Calculated properties

PBEsol on HSE06 geometries gives a vacancy of O in cubic Y2O3 (space group Ia-3) (charge -1, spin 1/2, about C1 symmetry, nucleus: O with 4 Y at 2.21 to 2.33 Å, 2.33 Å from the atom with the most spin) an isotropic ¹⁷O hyperfine coupling a of -3.18 MHz, an axial ¹⁷O hyperfine coupling b (A∥ = a + 2b) of -2.30 MHz, a quadrupole coupling eQVzz/h of ¹⁷O of -1.03 MHz and a net spin on the atom (in its Voronoi cell) of 0.046 electrons.
a collision-limit estimate on r2SCAN-D4//PBE0-D3(BJ) gives the gas-phase reaction Ta(OtBu)5 → Ta(OtBu)4 + OtBu (remark: not checked against measurements) a log10 of an upper bound on the high-pressure rate constant in s⁻¹ (200 °C) of -21.5, a log10 of an upper bound on the high-pressure rate constant in s⁻¹ (300 °C) of -13.9 and a log10 of an upper bound on the high-pressure rate constant in s⁻¹ (400 °C) of -8.5.
PBE0-D3(BJ)//ωB97X-D3(BJ) gives dissociative electron attachment to gas-phase Ta(O)H yielding TaO⁻ + H (remark: not checked against measurements; a ground state's spin is unsure) a thermochemical threshold energy at 0 K of 1.71 eV.
r2SCAN+rVV10 gives a 2-atom Ru cluster on the bare NiAl(110) surface (most stable isomer not lying flat on the surface) a shortest Ru-Ru distance within the cluster of 2.20 Å, a shortest distance to a surface Ni atom of 2.32 Å, a net Bader charge on the cluster of -0.93 e, a net Hirshfeld spin moment on the cluster of 3.6 μB and an adhesion energy against the free cluster frozen in this shape (positive if bound) of 4.20 eV.
hybrid DFT (HSE06) predicts that Lu on Hf's site in monoclinic HfO2 (space group P21/c) (net spin 2 μB at charge +1 and 1 μB at charge 0) (remark: the same atoms are lower as another defect; such values missed their lab check) has an effective phonon energy (charge +1, along the +1/0 configuration coordinate) of 25 meV, a relaxation energy (charge 0, from the geometry of charge +1) of 1.02 eV, a Huang Rhys factor (charge 0, from the geometry of charge +1) of 29, an effective phonon energy (charge 0, along the +1/0 configuration coordinate) of 28 meV and an emission width at 0 K (electron capture at charge +1) of 0.45 eV.
r2SCAN+rVV10 predicts that EtOH adsorbed on α-cristobalite SiO2(101) with 2.4 OSiMe3 and 2.4 OH per nm² (molecular adsorbate, areal density 0.61 nm⁻²) (remark: one of several forms of this termination) has a net Bader charge on the adsorbate of 0.02 e and a vacuum level shift on adsorption of -0.07 eV.
rev-vdW-DF2//r2SCAN+rVV10 predicts that the reaction [C5H7O2]* + Mo(NMe2)4 → NMe2* + [C5H7O2]Mo(NMe2)3 (Mo(NMe2)4 = tetrakis(dimethylamido)molybdenum) at a full inhibitor layer of acetylacetone (enol) (bound by Hacac + NH2* → C5H7O2* + NH3; 3.4 per nm²) on amorphous Si3N4 with 4.3 NH2 and 4.3 NH per nm² (1.16 nm² cell) (remark: not checked against measurements; from a constrained structure, not a true saddle; its edge-sharing tetrahedra may be unusually reactive; one patch of a glass that a learned potential made; the slab has a lower form) has a transition-state energy (relative to the separated reactants) of 4.61 eV and an activation barrier (from the adsorbed state) of 5.49 eV.
DD-PBE0 on HSE06 geometries predicts that the C-F pair (C_i–F_i) in 4H-SiC (space group P63mc) (4H polytype, charge -2, spin 1/2, about Cs symmetry, nucleus: Si with 5 C at 1.86 to 1.95 Å, 1.87 Å from the atom with the most spin) (remark: the isotropic part lacks core polarization) has an isotropic ²⁹Si hyperfine coupling a of 18.9 MHz and an axial ²⁹Si hyperfine coupling b (A∥ = a + 2b) of 0.15 MHz.
RPBE on r2SCAN+rVV10 geometries predicts that one palladium atom on an unsupported, defect-free monolayer of 1T-PtSe2 (remark: not checked against measurements; may not be converged) has a barrier to pass through the sheet from where it lands of 2.33 eV.
HSE06 on r2SCAN geometries predicts that an O atom (neighbours Zn at 1.98 Å (which has 5 O), Zn at 2.09 Å (4 O), In at 2.14 Å (4 O), In at 2.36 Å (3 O); 3.03 Å from the defect) at an O vacancy holding one H (charge -1; as H on metal; the missing O was bonded to 2 In, 1 Ga and 1 Zn; nearest metals Zn at 1.6 Å, Ga at 2.2 Å, In at 2.4 Å, Ga at 3.1 Å and In at 3.3 Å) in amorphous InGaZnO4 (remark: such values missed their lab check; a learned potential made the glass; metals trap two of the electrons, and in HSE06 such forms are almost never as stable as charge +1) has a quadrupole coupling C_Q of ¹⁷O of -4.62 MHz and a field-gradient asymmetry η of 0.55.
rev-vdW-DF2 predicts that a single nickel atom substituted into the ruthenium lattice 3.0 Å beneath the (10-10) face (remark: this method missed its lab check on pure metals) has a substitution energy (Ni taken from ferromagnetic solid Ni, Ru returned to solid Ru) of 0.45 eV and a segregation energy (from the like site 4.6 Å deep, negative if this site is favored) of 0.13 eV.
scalar-relativistic Hartree-Fock predicts that an isolated system of one neutral boron atom and one neutral rubidium atom (lowest state found, classical two-body scattering using the repulsive portion of V(R), COM collision energy) (remark: not checked against measurements) has a momentum-transfer cross section (at 100 eV) of 2.60 Å², a momentum-transfer cross section (at 300 eV) of 1.36 Å², a momentum-transfer cross section (at 1000 eV) of 0.585 Å² and a momentum-transfer cross section (at 3000 eV) of 0.236 Å².